Computed values

ordered Ta0.5Nb0.5W2 (C2/m) was studied in r²SCAN, where its incompressibility equals 273 GPa. Within r²SCAN, Pd3PtB (Immm) is found to have an incompressibility of 190 GPa.